First-principles data

- Ag3CuSe2 (R32), -0.5% biaxial strain in the (11-20) plane: DFT (LDA) average DOS within approximately ±0.2 eV of the Fermi level 0.048 states/eV per atom, energy difference ΔE with respect to the unstrained lattice 0.328 meV per atom, mean in-plane stress σ_∥ (positive = tensile) -0.548 GPa
- rhombohedral CdLa2MnO6 (R-3): MACE-MPA-0 (machine-learned potential) volume per atom 13.3 A^3/atom
- tetragonal BaMn2PBi (I4mm): DFT (LDA) (remark: not the ground state) average DOS within approximately ±0.2 eV of the Fermi level 0.839 states/eV per atom, spin polarisation near the Fermi level -17.20 %, highest spin moment of any atom 1.749 μ_B, E_MCA (positive: easy axis, negative: easy plane) 0.249 meV per atom, volumetric magnetocrystalline anisotropy K_mc (positive for easy axis, negative for easy plane) 1.878 MJ/m³, orbital magnetic moment of the most magnetic element 0.062 μ_B
- cubic Rb2AgRuF6 (Fm-3m): SevenNet-l3i5 (machine-learned potential) formation energy -2.04 eV/atom